Computed values

BaVSbO6 (space group P312) by DFT (r2SCAN) -> density 5.040 g/cm³, mean distance to the nearest neighbour 1.990 Å, lattice constant a 5.201 Å, lattice constant c 5.710 Å, mean distance from the V site to its 6 nearest neighbours 1.887 Å
MgO4 (space group P2/m) by DFT (r2SCAN) -> density 2.618 g/cm³, mean distance to the nearest neighbour 1.518 Å, lattice constant a 2.893 Å, lattice constant b 2.805 Å, mean distance from the Mg site to its 10 nearest neighbours 2.285 Å
As2 Mg1 O6 (space group P4̄2₁m, No. 113) by DFT (r2SCAN) -> density 5.118 g/cm³, mean distance to the nearest neighbour 1.784 Å, lattice constant a 4.462 Å, lattice constant c 8.805 Å, mean distance from the As site to its 6 nearest neighbours 1.864 Å
Co1 Fe2 Ni1 (space group P4/mmm, No. 123) by DFT (PBEsol) -> density 8.828 g/cm³, mean distance to the nearest neighbour 2.462 Å, lattice constant a 3.563 Å, lattice constant c 3.397 Å, mean distance from the Co site to its 12 nearest neighbours 2.481 Å
Ag2 F6 Pt1 (space group P3̄m1, No. 164) by DFT (PBEsol) -> density 7.662 g/cm³, mean distance to the nearest neighbour 2.083 Å, lattice constant a 5.650 Å, lattice constant c 4.113 Å, mean distance from the Ag site to its 12 nearest neighbours 2.708 Å
KRb2Pb2Cl8 (space group P-1) by DFT (r2SCAN) -> density 2.762 g/cm³, mean distance to the nearest neighbour 2.860 Å, lattice constant a 8.635 Å, lattice constant b 9.055 Å, lattice constant c 9.323 Å, mean distance from the Rb site to its 6 nearest neighbours 3.297 Å
C1 Co2 Pb2 Y2 (space group C2/m, No. 12) by DFT (PBEsol) -> density 9.110 g/cm³, mean distance to the nearest neighbour 2.229 Å, lattice constant a 11.30 Å, lattice constant b 3.822 Å, lattice constant c 7.350 Å, β of the conventional cell 124.0 °
LaCr2AlO6 (space group R3) by hybrid DFT (HSE06) (remark: not the ground state) -> density 5.675 g/cm³, mean distance to the nearest neighbour 1.987 Å, lattice constant a 5.209 Å, lattice constant c 13.67 Å, mean distance from the La site to its 6 nearest neighbours 2.494 Å
Pb2YSbO6 (space group Fm-3m) by hybrid DFT (HSE06) -> density 8.315 g/cm³, mean distance to the nearest neighbour 2.186 Å, lattice constant a 8.320 Å, mean distance from the Pb site to its 12 nearest neighbours 2.944 Å
Ag1 Ti1 (space group Pm3̄m, No. 221) by DFT (PBEsol) -> density 7.657 g/cm³, mean distance to the nearest neighbour 2.799 Å, lattice constant a 3.232 Å, mean distance from the Ag site to its 8 nearest neighbours 2.799 Å
Cd1 Cu4 Ti1 (space group F4̄3m, No. 216) by DFT (r2SCAN) -> density 8.475 g/cm³, mean distance to the nearest neighbour 2.567 Å, lattice constant a 6.874 Å, mean distance from the Ti site to its 16 nearest neighbours 2.881 Å
Ge1 Hf2 Si3 (space group Amm2, No. 38) by DFT (r2SCAN) -> density 8.585 g/cm³, mean distance to the nearest neighbour 2.592 Å, lattice constant a 3.662 Å, lattice constant b 3.680 Å, lattice constant c 14.75 Å, mean distance from the Hf site to its 10 nearest neighbours 2.805 Å